{"compound": "WIr8", "space_group": "I4/mmm", "method": "PET-OMat-S (machine-learned potential)", "Hill shear modulus [GPa]": 203.2, "Hill-averaged Young's modulus [GPa]": 504.5, "elastic stiffness c11 [GPa]": 618.3, "elastic stiffness c12 [GPa]": 130.4, "elastic stiffness c13 [GPa]": 226.4, "elastic stiffness c33 [GPa]": 527.1}
{"compound": "Ge3Pb5", "space_group": "Fmm2", "method": "PET-MAD-S 1.6 (machine-learned potential)", "Hill shear modulus [GPa]": 16.31, "Hill-averaged Young's modulus [GPa]": 43.33, "VRH Poisson's ratio": 0.328, "speed of sound (longitudinal, polycrystalline) [km/s]": 2.892, "isotropic aggregate V_S [km/s]": 1.462, "elastic-constant Debye temperature T_D [K]": 150.5}